{"compound": "AgCo7Ta4", "space_group": "R-3m", "system": "neutral Ta monovacancy (next to 3 Ag, 9 Co and 4 Ta), 36-atom supercell, referenced to the pure elements", "method": "BEEF-vdW", "remark": "doubtful: it includes the strain energy of another functional's geometry", "E_form [eV]": 1.97}
{"compound": "Y3GeTe2", "space_group": "Immm", "system": "neutral Te monovacancy, 30-atom supercell, referenced to the pure elements", "method": "r2SCAN+SOC", "remark": "doubtful: it includes the strain energy of another functional's geometry", "E_form [eV]": 4.10}